Task: estimate the HSE06 result for neutral antisite magnesium on the tin sublattice (Mg(Sn)) in rhombohedral Mg2Au4CuSn (R-3m, rhombohedral) (32-atom host supercell).
Answer: N(E) within ~0.4 eV of EF 0.235 states/eV per atom